Relaxed structures from a DFT study of the reaction AlCl3 → AlCl2* + Cl* (dissociative adsorption) on bare wurtzite ZnO(10-10)

They can include metastable forms, forms that only their symmetry keeps from distorting, and reference structures, such as a clean host or a free molecule. Many lattices were held, and may come from another functional. Learned potentials proposed many of the starting structures, and made any amorphous part.

A slab (1 Al, 3 Cl, 64 O and 64 Zn atoms), relaxed in r2SCAN+rVV10 with the first 64 atoms held:
132
Lattice="12.9027 0 0 0 10.3924 0 0 0 25" pbc="T T F"
O 1.611 1.972 6
O 4.837 1.972 6
O 8.062 1.972 6
O 11.288 1.972 6
O 1.611 7.168 6
O 4.837 7.168 6
O 8.062 7.168 6
O 11.288 7.168 6
Zn 1.607 0.163 6.344
Zn 4.833 0.163 6.344
Zn 8.059 0.163 6.344
Zn 11.284 0.163 6.344
Zn 1.607 5.359 6.344
Zn 4.833 5.359 6.344
Zn 8.059 5.359 6.344
Zn 11.284 5.359 6.344
Zn 3.224 2.578 6.815
Zn 6.45 2.578 6.815
Zn 9.675 2.578 6.815
Zn 12.901 2.578 6.815
Zn 3.224 7.774 6.815
Zn 6.45 7.774 6.815
Zn 9.675 7.774 6.815
Zn 12.901 7.774 6.815
O 3.22 4.541 6.964
O 6.446 4.541 6.964
O 9.671 4.541 6.964
O 12.897 4.541 6.964
O 3.22 9.737 6.964
O 6.446 9.737 6.964
O 9.671 9.737 6.964
O 12.897 9.737 6.964
O 0.003 1.941 8.765
O 3.228 1.941 8.765
O 6.454 1.941 8.765
O 9.68 1.941 8.765
O 0.003 7.137 8.765
O 3.228 7.137 8.765
O 6.454 7.137 8.765
O 9.68 7.137 8.765
Zn -0.001 5.179 8.878
Zn 3.225 5.179 8.878
Zn 6.45 5.179 8.878
Zn 9.676 5.179 8.878
Zn -0.001 10.376 8.878
Zn 3.225 10.376 8.878
Zn 6.45 10.376 8.878
Zn 9.676 10.376 8.878
Zn 1.616 2.556 9.675
Zn 4.841 2.556 9.675
Zn 8.067 2.556 9.675
Zn 11.293 2.556 9.675
Zn 1.616 7.752 9.675
Zn 4.841 7.752 9.675
Zn 8.067 7.752 9.675
Zn 11.293 7.752 9.675
O 1.612 4.53 9.758
O 4.838 4.53 9.758
O 8.064 4.53 9.758
O 11.289 4.53 9.758
O 1.612 9.726 9.758
O 4.838 9.726 9.758
O 8.064 9.726 9.758
O 11.289 9.726 9.758
O 8.027 7.122 11.548
O 1.589 1.939 11.581
O 4.864 1.94 11.579
O 8.082 1.959 11.581
O 11.277 1.958 11.58
Zn 8.038 5.148 11.639
Zn 1.62 5.159 11.646
Zn 4.843 5.163 11.645
Zn 11.322 5.152 11.638
O 1.614 7.148 11.581
O 11.33 7.127 11.552
O 4.863 7.151 11.587
Zn 7.985 10.389 11.58
Zn 11.371 10.389 11.578
Zn 1.602 10.354 11.67
Zn 4.847 10.355 11.666
O 9.68 9.643 12.262
Zn 9.672 7.674 12.411
Zn 3.227 2.571 12.455
Zn 6.478 2.596 12.52
Zn 12.876 2.591 12.523
Zn 9.681 2.669 12.503
O 9.682 4.603 12.525
Zn 0.002 7.778 12.489
Zn 3.238 7.787 12.458
Zn 6.475 7.777 12.519
O 3.23 4.538 12.551
O 0.016 4.556 12.574
O 6.443 4.562 12.577
O 3.224 9.749 12.583
O 6.471 9.748 12.618
O 12.878 9.748 12.631
Zn 9.684 0.153 13.884
O 9.671 7.101 14.303
O 3.226 1.948 14.386
O 6.494 1.958 14.405
O 9.682 1.998 14.388
O 12.854 1.953 14.416
O 3.239 7.15 14.382
O 12.867 7.172 14.429
Zn 9.683 5.103 14.5
Zn 3.229 5.166 14.501
Zn 6.488 5.172 14.534
Zn 12.878 5.159 14.531
O 6.531 7.188 14.463
Zn 3.223 10.373 14.549
Zn 6.51 0.012 14.559
Zn 12.832 0.011 14.579
Zn 1.59 2.755 14.997
Zn 4.862 2.761 14.997
Zn 1.622 7.948 15.005
Zn 4.86 7.945 15.012
Zn 11.226 7.891 15.05
Zn 8.161 7.884 15.19
O 8.336 9.827 15.192
O 11.002 9.795 15.239
O 8.078 4.544 15.33
O 11.287 4.545 15.338
O 1.614 4.578 15.318
O 4.847 4.585 15.313
O 1.562 9.768 15.333
O 4.883 9.77 15.327
Zn 8.07 2.673 15.393
Zn 11.279 2.675 15.406
Al 9.642 10.26 16.443
Cl 8.067 1.341 17.333
Cl 11.221 1.327 17.346
Cl 9.509 8.286 17.467

A slab (1 Al, 3 Cl, 64 O and 64 Zn atoms), relaxed in r2SCAN+rVV10 with the first 64 atoms held:
132
Lattice="12.9027 0 0 0 10.3924 0 0 0 25" pbc="T T F"
O 1.611 1.972 6
O 4.837 1.972 6
O 8.062 1.972 6
O 11.288 1.972 6
O 1.611 7.168 6
O 4.837 7.168 6
O 8.062 7.168 6
O 11.288 7.168 6
Zn 1.607 0.163 6.344
Zn 4.833 0.163 6.344
Zn 8.059 0.163 6.344
Zn 11.284 0.163 6.344
Zn 1.607 5.359 6.344
Zn 4.833 5.359 6.344
Zn 8.059 5.359 6.344
Zn 11.284 5.359 6.344
Zn 3.224 2.578 6.815
Zn 6.45 2.578 6.815
Zn 9.675 2.578 6.815
Zn 12.901 2.578 6.815
Zn 3.224 7.774 6.815
Zn 6.45 7.774 6.815
Zn 9.675 7.774 6.815
Zn 12.901 7.774 6.815
O 3.22 4.541 6.964
O 6.446 4.541 6.964
O 9.671 4.541 6.964
O 12.897 4.541 6.964
O 3.22 9.737 6.964
O 6.446 9.737 6.964
O 9.671 9.737 6.964
O 12.897 9.737 6.964
O 0.003 1.941 8.765
O 3.228 1.941 8.765
O 6.454 1.941 8.765
O 9.68 1.941 8.765
O 0.003 7.137 8.765
O 3.228 7.137 8.765
O 6.454 7.137 8.765
O 9.68 7.137 8.765
Zn -0.001 5.179 8.878
Zn 3.225 5.179 8.878
Zn 6.45 5.179 8.878
Zn 9.676 5.179 8.878
Zn -0.001 10.376 8.878
Zn 3.225 10.376 8.878
Zn 6.45 10.376 8.878
Zn 9.676 10.376 8.878
Zn 1.616 2.556 9.675
Zn 4.841 2.556 9.675
Zn 8.067 2.556 9.675
Zn 11.293 2.556 9.675
Zn 1.616 7.752 9.675
Zn 4.841 7.752 9.675
Zn 8.067 7.752 9.675
Zn 11.293 7.752 9.675
O 1.612 4.53 9.758
O 4.838 4.53 9.758
O 8.064 4.53 9.758
O 11.289 4.53 9.758
O 1.612 9.726 9.758
O 4.838 9.726 9.758
O 8.064 9.726 9.758
O 11.289 9.726 9.758
O 8.027 7.122 11.548
O 1.588 1.938 11.58
O 4.864 1.938 11.577
O 8.083 1.958 11.579
O 11.275 1.958 11.581
Zn 8.038 5.149 11.639
Zn 11.32 5.15 11.639
Zn 1.619 5.159 11.646
Zn 4.843 5.164 11.646
O 1.61 7.148 11.582
O 11.327 7.125 11.552
O 4.862 7.152 11.587
Zn 7.988 10.388 11.58
Zn 11.372 10.389 11.578
Zn 1.602 10.354 11.669
Zn 4.849 10.352 11.666
O 9.683 9.642 12.263
Zn 9.671 7.672 12.413
Zn 3.228 2.57 12.451
Zn 6.479 2.596 12.513
Zn 12.876 2.59 12.523
Zn 9.678 2.67 12.504
O 3.231 4.537 12.55
O 9.679 4.604 12.529
Zn 3.236 7.787 12.455
Zn 6.475 7.776 12.519
Zn 12.898 7.779 12.49
O 0.015 4.556 12.572
O 6.442 4.562 12.579
O 3.225 9.749 12.582
O 6.474 9.747 12.617
O 12.88 9.749 12.631
Zn 9.688 0.152 13.885
O 9.671 7.102 14.306
O 3.226 1.946 14.381
O 6.498 1.958 14.399
O 9.683 1.997 14.388
O 12.856 1.953 14.415
O 3.239 7.151 14.38
O 12.864 7.174 14.43
Zn 9.68 5.103 14.507
Zn 3.231 5.167 14.499
Zn 6.488 5.171 14.538
Zn 12.877 5.161 14.527
O 6.531 7.187 14.464
Zn 3.225 10.372 14.548
Zn 6.514 0.013 14.556
Zn 12.834 0.01 14.58
Zn 1.592 2.757 14.994
Zn 4.864 2.759 14.987
Zn 1.621 7.946 15.003
Zn 4.859 7.947 15.01
Zn 11.224 7.89 15.06
Zn 8.16 7.886 15.19
O 8.338 9.829 15.192
O 11.004 9.797 15.241
O 8.077 4.543 15.34
O 11.287 4.547 15.337
O 1.613 4.58 15.312
O 4.847 4.581 15.313
O 1.564 9.767 15.334
O 4.886 9.772 15.326
Zn 8.071 2.672 15.393
Zn 11.282 2.676 15.401
Al 9.645 10.262 16.444
Cl 8.068 1.338 17.336
Cl 11.223 1.332 17.345
Cl 9.515 8.284 17.463

A slab (1 Al, 3 Cl, 64 O and 64 Zn atoms), relaxed in r2SCAN+rVV10 with the first 64 atoms held:
132
Lattice="12.9027 0 0 0 10.3924 0 0 0 25" pbc="T T F"
O 1.611 1.972 6
O 4.837 1.972 6
O 8.062 1.972 6
O 11.288 1.972 6
O 1.611 7.168 6
O 4.837 7.168 6
O 8.062 7.168 6
O 11.288 7.168 6
Zn 1.607 0.163 6.344
Zn 4.833 0.163 6.344
Zn 8.059 0.163 6.344
Zn 11.284 0.163 6.344
Zn 1.607 5.359 6.344
Zn 4.833 5.359 6.344
Zn 8.059 5.359 6.344
Zn 11.284 5.359 6.344
Zn 3.224 2.578 6.815
Zn 6.45 2.578 6.815
Zn 9.675 2.578 6.815
Zn 12.901 2.578 6.815
Zn 3.224 7.774 6.815
Zn 6.45 7.774 6.815
Zn 9.675 7.774 6.815
Zn 12.901 7.774 6.815
O 3.22 4.541 6.964
O 6.446 4.541 6.964
O 9.671 4.541 6.964
O 12.897 4.541 6.964
O 3.22 9.737 6.964
O 6.446 9.737 6.964
O 9.671 9.737 6.964
O 12.897 9.737 6.964
O 0.003 1.941 8.765
O 3.228 1.941 8.765
O 6.454 1.941 8.765
O 9.68 1.941 8.765
O 0.003 7.137 8.765
O 3.228 7.137 8.765
O 6.454 7.137 8.765
O 9.68 7.137 8.765
Zn -0.001 5.179 8.878
Zn 3.225 5.179 8.878
Zn 6.45 5.179 8.878
Zn 9.676 5.179 8.878
Zn -0.001 10.376 8.878
Zn 3.225 10.376 8.878
Zn 6.45 10.376 8.878
Zn 9.676 10.376 8.878
Zn 1.616 2.556 9.675
Zn 4.841 2.556 9.675
Zn 8.067 2.556 9.675
Zn 11.293 2.556 9.675
Zn 1.616 7.752 9.675
Zn 4.841 7.752 9.675
Zn 8.067 7.752 9.675
Zn 11.293 7.752 9.675
O 1.612 4.53 9.758
O 4.838 4.53 9.758
O 8.064 4.53 9.758
O 11.289 4.53 9.758
O 1.612 9.726 9.758
O 4.838 9.726 9.758
O 8.064 9.726 9.758
O 11.289 9.726 9.758
O 4.834 1.928 11.578
O 8.099 1.931 11.587
O 11.288 1.946 11.562
O 1.621 1.96 11.565
Zn 1.646 5.179 11.636
Zn 4.841 5.162 11.648
Zn 11.26 5.175 11.637
O 1.628 7.144 11.564
O 4.821 7.147 11.583
O 8.077 7.135 11.574
O 11.285 7.141 11.562
Zn 1.682 10.384 11.584
Zn 11.225 10.37 11.589
Zn 8.077 5.149 11.65
Zn 4.828 10.339 11.669
Zn 8.064 10.344 11.665
O 0.007 9.667 12.293
Zn 12.895 2.705 12.376
Zn 3.227 2.579 12.494
Zn 6.466 2.572 12.454
Zn 9.709 2.563 12.541
O 0.004 4.638 12.536
Zn 0.004 7.708 12.509
Zn 3.203 7.789 12.499
Zn 6.455 7.761 12.46
Zn 9.698 7.773 12.485
O 3.234 4.542 12.576
O 6.454 4.536 12.552
O 9.679 4.525 12.574
O 6.447 9.726 12.579
O 9.69 9.743 12.606
O 3.201 9.758 12.628
Zn 0.013 0.149 13.955
O 0.018 2.042 14.237
O 3.186 1.919 14.42
O 6.464 1.922 14.375
O 6.45 7.13 14.389
O 9.684 7.12 14.379
O 0.004 7.17 14.416
O 3.19 7.185 14.418
O 9.773 1.909 14.463
Zn 6.463 5.146 14.513
Zn 9.698 5.124 14.532
Zn 3.225 5.194 14.522
Zn 12.887 5.181 14.507
Zn 6.44 10.348 14.537
Zn 3.12 10.346 14.586
Zn 9.757 10.333 14.557
Zn 4.835 2.73 14.989
Zn 8.109 2.695 15.006
Zn 4.844 7.948 15.016
Zn 8.074 7.933 15.012
Zn 1.59 2.788 15.057
O 11.56 9.766 15.163
Zn 11.388 2.669 15.285
O 4.836 4.55 15.308
O 8.068 4.518 15.317
O 11.307 4.535 15.35
O 1.608 4.611 15.343
Zn 11.256 7.741 15.273
Zn 1.615 7.8 15.321
O 1.306 9.839 15.269
O 4.78 9.772 15.335
O 8.104 9.759 15.318
Al 12.818 9.735 16.496
Cl 12.575 1.379 17.318
Cl 11.209 8.266 17.52
Cl 1.437 8.286 17.588

A slab (1 Al, 3 Cl, 64 O and 64 Zn atoms), relaxed in r2SCAN+rVV10 with the first 64 atoms held:
132
Lattice="12.9027 0 0 0 10.3924 0 0 0 25" pbc="T T F"
O 1.611 1.972 6
O 4.837 1.972 6
O 8.062 1.972 6
O 11.288 1.972 6
O 1.611 7.168 6
O 4.837 7.168 6
O 8.062 7.168 6
O 11.288 7.168 6
Zn 1.607 0.163 6.344
Zn 4.833 0.163 6.344
Zn 8.059 0.163 6.344
Zn 11.284 0.163 6.344
Zn 1.607 5.359 6.344
Zn 4.833 5.359 6.344
Zn 8.059 5.359 6.344
Zn 11.284 5.359 6.344
Zn 3.224 2.578 6.815
Zn 6.45 2.578 6.815
Zn 9.675 2.578 6.815
Zn 12.901 2.578 6.815
Zn 3.224 7.774 6.815
Zn 6.45 7.774 6.815
Zn 9.675 7.774 6.815
Zn 12.901 7.774 6.815
O 3.22 4.541 6.964
O 6.446 4.541 6.964
O 9.671 4.541 6.964
O 12.897 4.541 6.964
O 3.22 9.737 6.964
O 6.446 9.737 6.964
O 9.671 9.737 6.964
O 12.897 9.737 6.964
O 0.003 1.941 8.765
O 3.228 1.941 8.765
O 6.454 1.941 8.765
O 9.68 1.941 8.765
O 0.003 7.137 8.765
O 3.228 7.137 8.765
O 6.454 7.137 8.765
O 9.68 7.137 8.765
Zn -0.001 5.179 8.878
Zn 3.225 5.179 8.878
Zn 6.45 5.179 8.878
Zn 9.676 5.179 8.878
Zn -0.001 10.376 8.878
Zn 3.225 10.376 8.878
Zn 6.45 10.376 8.878
Zn 9.676 10.376 8.878
Zn 1.616 2.556 9.675
Zn 4.841 2.556 9.675
Zn 8.067 2.556 9.675
Zn 11.293 2.556 9.675
Zn 1.616 7.752 9.675
Zn 4.841 7.752 9.675
Zn 8.067 7.752 9.675
Zn 11.293 7.752 9.675
O 1.612 4.53 9.758
O 4.838 4.53 9.758
O 8.064 4.53 9.758
O 11.289 4.53 9.758
O 1.612 9.726 9.758
O 4.838 9.726 9.758
O 8.064 9.726 9.758
O 11.289 9.726 9.758
O 1.586 1.94 11.582
O 4.842 1.935 11.568
O 8.075 1.932 11.56
O 11.304 1.942 11.558
Zn 1.615 5.159 11.644
Zn 4.842 5.152 11.647
Zn 8.052 5.16 11.641
Zn 11.296 5.156 11.639
O 1.598 7.14 11.578
O 4.845 7.132 11.568
O 8.065 7.137 11.562
O 11.3 7.13 11.557
Zn 4.864 10.35 11.646
Zn 1.631 10.355 11.635
Zn 8.071 10.352 11.638
Zn 11.297 10.37 11.616
Zn 3.217 2.576 12.449
Zn 9.696 2.606 12.442
Zn 3.224 7.775 12.448
Zn 6.464 2.575 12.456
Zn 12.878 2.6 12.507
O 9.674 4.561 12.54
Zn 6.459 7.773 12.465
Zn 9.691 7.751 12.455
Zn 12.882 7.756 12.498
O 3.242 9.737 12.544
O 9.703 9.721 12.54
O 12.898 9.727 12.529
O 3.226 4.537 12.552
O 6.451 4.536 12.566
O 0.002 4.558 12.566
O 6.474 9.735 12.576
O 9.698 1.941 14.307
O 9.673 7.141 14.349
Zn 0.092 0.015 14.378
O 3.215 1.943 14.37
O 6.466 1.93 14.372
O 12.846 1.963 14.428
O 3.227 7.124 14.362
O 6.462 7.133 14.382
O 12.85 7.15 14.427
Zn 9.656 10.39 14.399
Zn 12.882 5.147 14.52
Zn 3.225 5.154 14.504
Zn 6.458 5.16 14.524
Zn 9.672 5.153 14.49
Zn 3.269 10.366 14.494
Zn 6.49 10.359 14.535
Zn 1.596 2.746 15.018
Zn 4.847 2.746 14.985
Zn 8.095 2.732 15.003
Zn 1.606 7.912 14.999
Zn 4.835 7.941 14.993
Zn 8.071 7.938 15.032
O 1.634 9.74 15.242
Zn 11.229 2.698 15.285
O 8.07 4.549 15.333
O 1.608 4.569 15.325
O 4.838 4.559 15.329
O 11.272 4.566 15.336
Zn 11.237 7.76 15.258
O 4.868 9.756 15.334
O 8.129 9.763 15.342
O 11.356 9.781 15.336
Al 11.365 10.033 17.074
Cl 10.373 1.565 17.371
Cl 10.445 8.079 17.562
Cl 0.279 10.143 18.113

A slab (1 Al, 3 Cl, 64 O and 64 Zn atoms), relaxed in r2SCAN+rVV10 with the first 64 atoms held:
132
Lattice="12.9027 0 0 0 10.3924 0 0 0 25" pbc="T T F"
O 1.611 1.972 6
O 4.837 1.972 6
O 8.062 1.972 6
O 11.288 1.972 6
O 1.611 7.168 6
O 4.837 7.168 6
O 8.062 7.168 6
O 11.288 7.168 6
Zn 1.607 0.163 6.344
Zn 4.833 0.163 6.344
Zn 8.059 0.163 6.344
Zn 11.284 0.163 6.344
Zn 1.607 5.359 6.344
Zn 4.833 5.359 6.344
Zn 8.059 5.359 6.344
Zn 11.284 5.359 6.344
Zn 3.224 2.578 6.815
Zn 6.45 2.578 6.815
Zn 9.676 2.578 6.815
Zn 12.901 2.578 6.815
Zn 3.224 7.774 6.815
Zn 6.45 7.774 6.815
Zn 9.676 7.774 6.815
Zn 12.901 7.774 6.815
O 3.22 4.541 6.964
O 6.446 4.541 6.964
O 9.672 4.541 6.964
O 12.897 4.541 6.964
O 3.22 9.737 6.964
O 6.446 9.737 6.964
O 9.672 9.737 6.964
O 12.897 9.737 6.964
O 0.003 1.941 8.765
O 3.228 1.941 8.765
O 6.454 1.941 8.765
O 9.68 1.941 8.765
O 0.003 7.137 8.765
O 3.228 7.137 8.765
O 6.454 7.137 8.765
O 9.68 7.137 8.765
Zn -0.001 5.179 8.878
Zn 3.225 5.179 8.878
Zn 6.45 5.179 8.878
Zn 9.676 5.179 8.878
Zn -0.001 10.376 8.878
Zn 3.225 10.376 8.878
Zn 6.45 10.376 8.878
Zn 9.676 10.376 8.878
Zn 1.616 2.556 9.675
Zn 4.841 2.556 9.675
Zn 8.067 2.556 9.675
Zn 11.293 2.556 9.675
Zn 1.616 7.752 9.675
Zn 4.841 7.752 9.675
Zn 8.067 7.752 9.675
Zn 11.293 7.752 9.675
O 1.612 4.53 9.758
O 4.838 4.53 9.758
O 8.064 4.53 9.758
O 11.289 4.53 9.758
O 1.612 9.726 9.758
O 4.838 9.726 9.758
O 8.064 9.726 9.758
O 11.289 9.726 9.758
O 1.627 1.945 11.562
O 4.835 1.938 11.574
O 8.092 1.949 11.582
O 11.286 1.95 11.565
Zn 1.686 5.175 11.59
Zn 11.233 5.188 11.585
O 1.622 7.142 11.562
O 4.812 7.129 11.588
O 8.076 7.125 11.578
O 11.293 7.157 11.565
Zn 1.647 10.371 11.637
Zn 8.07 10.356 11.648
Zn 11.262 10.376 11.636
Zn 4.845 5.148 11.665
Zn 8.081 5.144 11.668
Zn 4.833 10.345 11.65
O 0.002 4.471 12.294
Zn 0.019 7.905 12.379
Zn 0.007 2.512 12.511
Zn 3.215 2.576 12.487
Zn 6.458 2.564 12.459
Zn 9.709 2.596 12.497
Zn 3.199 7.759 12.543
Zn 6.445 7.769 12.457
Zn 9.686 7.775 12.492
O 0.001 9.837 12.538
O 3.22 4.546 12.607
O 6.462 4.529 12.578
O 9.71 4.565 12.627
O 3.23 9.722 12.573
O 6.455 9.733 12.553
O 9.675 9.738 12.577
Zn 12.897 5.347 13.956
O 12.889 7.239 14.237
O 3.226 1.923 14.382
O 6.464 1.931 14.389
O 0.008 1.977 14.42
O 9.723 1.991 14.416
O 6.447 7.118 14.379
O 9.724 7.116 14.419
Zn 9.682 0 14.522
Zn 6.469 5.151 14.537
O 3.136 7.104 14.466
Zn 3.21 10.318 14.532
Zn 6.446 10.34 14.514
Zn 0.023 10.38 14.513
Zn 3.156 5.135 14.559
Zn 9.79 5.151 14.586
Zn 4.84 2.732 15.014
Zn 8.069 2.751 15.015
Zn 4.801 7.89 15.011
Zn 8.077 7.924 14.992
Zn 11.317 7.99 15.053
O 1.351 4.572 15.163
Zn 1.658 2.549 15.28
Zn 11.297 2.612 15.319
O 4.808 4.559 15.319
O 8.13 4.575 15.334
O 11.605 4.65 15.272
Zn 1.518 7.855 15.297
O 1.602 9.723 15.346
O 4.84 9.714 15.316
O 8.073 9.745 15.309
O 11.299 9.811 15.345
Al 0.097 4.543 16.497
Cl 0.351 6.581 17.32
Cl 1.714 3.087 17.524
Cl 11.485 3.09 17.588

A slab (1 Al, 3 Cl, 64 O and 64 Zn atoms), relaxed in r2SCAN+rVV10 with the first 64 atoms held:
132
Lattice="12.9027 0 0 0 10.3924 0 0 0 25" pbc="T T F"
O 1.611 1.972 6
O 4.837 1.972 6
O 8.062 1.972 6
O 11.288 1.972 6
O 1.611 7.168 6
O 4.837 7.168 6
O 8.062 7.168 6
O 11.288 7.168 6
Zn 1.607 0.163 6.344
Zn 4.833 0.163 6.344
Zn 8.059 0.163 6.344
Zn 11.284 0.163 6.344
Zn 1.607 5.359 6.344
Zn 4.833 5.359 6.344
Zn 8.059 5.359 6.344
Zn 11.284 5.359 6.344
Zn 3.224 2.578 6.815
Zn 6.45 2.578 6.815
Zn 9.675 2.578 6.815
Zn 12.901 2.578 6.815
Zn 3.224 7.774 6.815
Zn 6.45 7.774 6.815
Zn 9.675 7.774 6.815
Zn 12.901 7.774 6.815
O 3.22 4.541 6.964
O 6.446 4.541 6.964
O 9.671 4.541 6.964
O 12.897 4.541 6.964
O 3.22 9.737 6.964
O 6.446 9.737 6.964
O 9.671 9.737 6.964
O 12.897 9.737 6.964
O 0.003 1.941 8.765
O 3.228 1.941 8.765
O 6.454 1.941 8.765
O 9.68 1.941 8.765
O 0.003 7.137 8.765
O 3.228 7.137 8.765
O 6.454 7.137 8.765
O 9.68 7.137 8.765
Zn -0.001 5.179 8.878
Zn 3.225 5.179 8.878
Zn 6.45 5.179 8.878
Zn 9.676 5.179 8.878
Zn -0.001 10.376 8.878
Zn 3.225 10.376 8.878
Zn 6.45 10.376 8.878
Zn 9.676 10.376 8.878
Zn 1.616 2.556 9.675
Zn 4.841 2.556 9.675
Zn 8.067 2.556 9.675
Zn 11.293 2.556 9.675
Zn 1.616 7.752 9.675
Zn 4.841 7.752 9.675
Zn 8.067 7.752 9.675
Zn 11.293 7.752 9.675
O 1.612 4.53 9.758
O 4.838 4.53 9.758
O 8.064 4.53 9.758
O 11.289 4.53 9.758
O 1.612 9.726 9.758
O 4.838 9.726 9.758
O 8.064 9.726 9.758
O 11.289 9.726 9.758
O 1.656 7.123 11.548
O 11.259 7.124 11.55
O 4.822 1.938 11.577
O 8.097 1.938 11.579
O 1.603 1.957 11.579
O 11.313 1.958 11.58
Zn 1.645 5.15 11.639
Zn 4.845 5.163 11.646
Zn 8.069 5.16 11.646
Zn 11.265 5.15 11.639
O 8.08 7.149 11.583
O 4.83 7.151 11.586
Zn 1.694 10.388 11.579
Zn 11.212 10.39 11.578
Zn 4.833 10.352 11.667
Zn 8.079 10.353 11.669
O 0 9.643 12.262
Zn 0.009 7.675 12.41
Zn 3.206 2.597 12.512
Zn 6.459 2.569 12.452
Zn 9.711 2.594 12.519
Zn 0.009 2.669 12.502
O 6.456 4.537 12.55
O 0.003 4.603 12.528
Zn 3.214 7.775 12.508
Zn 6.456 7.787 12.457
Zn 9.694 7.776 12.498
O 3.242 4.561 12.575
O 9.67 4.558 12.576
O 3.208 9.745 12.618
O 6.456 9.749 12.583
O 9.705 9.746 12.627
Zn 0.001 0.154 13.883
O 0.012 7.1 14.302
O 6.46 1.945 14.382
O 0.009 1.999 14.387
O 3.192 1.955 14.398
O 9.734 1.955 14.409
O 6.457 7.151 14.381
O 9.738 7.176 14.44
Zn 0.007 5.102 14.504
Zn 3.2 5.169 14.534
Zn 6.46 5.167 14.5
Zn 9.715 5.162 14.535
O 3.166 7.183 14.453
Zn 3.172 0.011 14.558
Zn 9.752 0.012 14.57
Zn 6.459 10.371 14.551
Zn 4.825 2.759 14.986
Zn 8.095 2.755 14.991
Zn 4.835 7.944 15.008
Zn 8.077 7.948 15.005
Zn 1.533 7.89 15.147
Zn 11.376 7.892 15.092
O 1.345 9.822 15.2
O 11.581 9.808 15.227
O 1.611 4.543 15.337
O 11.305 4.545 15.34
O 4.841 4.582 15.312
O 8.075 4.578 15.315
O 4.798 9.768 15.328
O 8.121 9.77 15.332
Zn 1.621 2.672 15.391
Zn 11.31 2.674 15.399
Al 0.027 10.263 16.443
Cl 1.605 1.337 17.334
Cl 11.352 1.335 17.342
Cl 0.087 8.284 17.457

A slab (1 Al, 3 Cl, 64 O and 64 Zn atoms), relaxed in r2SCAN+rVV10 with the first 64 atoms held:
132
Lattice="12.9027 0 0 0 10.3924 0 0 0 25" pbc="T T F"
O 1.611 1.972 6
O 4.837 1.972 6
O 8.062 1.972 6
O 11.288 1.972 6
O 1.611 7.168 6
O 4.837 7.168 6
O 8.062 7.168 6
O 11.288 7.168 6
Zn 1.607 0.163 6.344
Zn 4.833 0.163 6.344
Zn 8.059 0.163 6.344
Zn 11.284 0.163 6.344
Zn 1.607 5.359 6.344
Zn 4.833 5.359 6.344
Zn 8.059 5.359 6.344
Zn 11.284 5.359 6.344
Zn 3.224 2.578 6.815
Zn 6.45 2.578 6.815
Zn 9.675 2.578 6.815
Zn 12.901 2.578 6.815
Zn 3.224 7.774 6.815
Zn 6.45 7.774 6.815
Zn 9.675 7.774 6.815
Zn 12.901 7.774 6.815
O 3.22 4.541 6.964
O 6.446 4.541 6.964
O 9.671 4.541 6.964
O 12.897 4.541 6.964
O 3.22 9.737 6.964
O 6.446 9.737 6.964
O 9.671 9.737 6.964
O 12.897 9.737 6.964
O 0.003 1.941 8.765
O 3.228 1.941 8.765
O 6.454 1.941 8.765
O 9.68 1.941 8.765
O 0.003 7.137 8.765
O 3.228 7.137 8.765
O 6.454 7.137 8.765
O 9.68 7.137 8.765
Zn -0.001 5.179 8.878
Zn 3.225 5.179 8.878
Zn 6.45 5.179 8.878
Zn 9.676 5.179 8.878
Zn -0.001 10.376 8.878
Zn 3.225 10.376 8.878
Zn 6.45 10.376 8.878
Zn 9.676 10.376 8.878
Zn 1.616 2.556 9.675
Zn 4.841 2.556 9.675
Zn 8.067 2.556 9.675
Zn 11.293 2.556 9.675
Zn 1.616 7.752 9.675
Zn 4.841 7.752 9.675
Zn 8.067 7.752 9.675
Zn 11.293 7.752 9.675
O 1.612 4.53 9.758
O 4.838 4.53 9.758
O 8.064 4.53 9.758
O 11.289 4.53 9.758
O 1.612 9.726 9.758
O 4.838 9.726 9.758
O 8.064 9.726 9.758
O 11.289 9.726 9.758
O 11.313 7.13 11.533
O 1.624 1.92 11.573
O 4.872 1.931 11.582
O 8.067 1.949 11.569
O 11.288 1.959 11.565
Zn 4.83 5.174 11.649
Zn 8.038 5.183 11.633
Zn 11.339 5.167 11.638
O 1.63 7.133 11.552
O 4.831 7.159 11.61
O 8.061 7.155 11.584
Zn 8.01 10.373 11.592
Zn 11.351 10.389 11.573
Zn 1.616 5.156 11.652
Zn 1.618 10.332 11.672
Zn 4.832 10.338 11.66
O 9.687 9.66 12.331
Zn 9.673 2.693 12.394
Zn 0.014 7.803 12.44
Zn 0.013 2.549 12.485
Zn 3.243 2.577 12.461
Zn 6.474 2.593 12.508
O 9.681 4.629 12.536
Zn 9.721 7.685 12.493
Zn 6.458 7.779 12.505
O 0.014 4.503 12.56
O 3.23 4.542 12.57
O 6.448 4.556 12.572
Zn 3.187 7.749 12.556
O 3.231 9.719 12.579
O 6.471 9.752 12.605
O 12.866 9.778 12.61
Zn 9.762 0.09 13.994
O 12.89 7.171 14.248
O 9.715 1.986 14.266
O 3.252 1.903 14.37
O 12.85 1.87 14.406
O 6.534 1.953 14.441
O 9.776 7.209 14.424
Zn 0.03 5.227 14.495
Zn 3.206 5.177 14.537
Zn 6.472 5.171 14.525
Zn 9.697 5.216 14.49
O 3.14 7.159 14.494
O 6.491 7.183 14.454
Zn 3.204 10.31 14.542
Zn 6.473 10.384 14.521
Zn 12.834 10.295 14.576
Zn 1.603 2.681 14.976
Zn 4.859 2.746 14.986
Zn 11.302 2.809 15.024
Zn 4.798 7.918 15.035
Zn 8.158 2.731 15.191
Zn 8.125 7.815 15.187
O 8.267 9.815 15.238
O 1.6 4.495 15.297
O 4.847 4.567 15.31
O 8.099 4.587 15.322
O 11.304 4.617 15.316
O 1.569 9.742 15.317
O 4.882 9.751 15.335
Zn 11.406 7.719 15.407
Zn 1.479 7.844 15.381
O 11.004 9.779 15.46
Al 9.547 9.957 16.466
Cl 12.854 7.445 17.187
Cl 9.321 1.497 17.399
Cl 9.131 8.134 17.573
